Calculations on Ba3Cr2O6 in R-3c, No. 167 with r²SCAN+U yield an in-plane (ab) hole effective mass of 28 m_0 and an effective hole mass along the crystallographic c axis of 3.6 m_0.
With r²SCAN+rVV10, we obtain for Na2MnHf2Se6 in C2/m, No. 12 a hole effective mass along the b axis of 1.5 m_0, an effective hole mass along a direction 5° from the a axis of 3.0 m_0 and an effective mass of holes at 5° to the ab-plane normal of 14 m_0.
With r2SCAN meta-GGA, we obtain for AcGaAlH in P3m1, No. 156 an in-plane (ab) hole effective mass of 0.12 m_0 and an effective hole mass along the crystallographic c axis of 0.48 m_0.
Calculations on C18H12F4 in P-1, No. 2 with r²SCAN+rVV10 yield a hole mass along an axis tilted 13° from [1−10] of 0.33 m_0, an effective mass of holes at 4° to the c-axis of 2.5 m_0 and a hole mass along an axis tilted 21° from [11−1] of 10 m_0.
With r2SCAN meta-GGA, we obtain for LiAgZn2F6 in C2/c an effective mass of holes at 4° to the c-axis of 38 m_0.
With r²SCAN+rVV10, we obtain for CsRbNaCl3 in P21/m a mh* (∥ a) of 0.89 m_0 and a hole effective mass along the b axis of 8.8 m_0.
With r²SCAN+rVV10, we obtain for LiHgSBr in Pmma, No. 51 a hole effective mass along the b axis of 1.7 m_0, a mh* (∥ a) of 1.8 m_0 and an effective hole mass along the crystallographic c axis of 5.0 m_0.
With r²SCAN+rVV10, we obtain for CsTlPbS2 in C2/m, No. 12 a hole effective mass along the b axis of 0.55 m_0, an effective hole mass along a direction 5° from the a axis of 3.0 m_0 and an effective mass of holes at 5° to the ab-plane normal of 29 m_0.